First-principles data

one CO2 molecule on free-standing monolayer h-BN with a triangular nine-atom hole (six B and three N) whose 9 rim atoms each carry one H, at its physisorption site
functional: r2SCAN+rVV10
distance between the closest pair of molecule C and sheet B atoms: 3.34 Å
distance between the closest pair of molecule O and sheet N atoms: 3.16 Å
longest C-O bond length in the molecule: 1.174 Å
largest shift in position of a sheet atom: 0.09 Å
net spin moment: 0.00 μ_B